DFT results

Calculations on Al2AsNO8 [P222, orthorhombic] with PBE+D3(BJ) yield a V/N of 14.4 Å3/atom.
With PBEsol, we obtain for AuScO3 [C2/c, monoclinic] a V/N of 12.7 Å3/atom.
Calculations on HfNb3N4 [Pmm2, orthorhombic] ((010) plane strained biaxially by +0.75%) with PBEsol yield a V/N of 10.7 Å3/atom.
With PBEsol, we obtain for Nb6CP5 [P2/m] a V/N of 15.1 Å3/atom.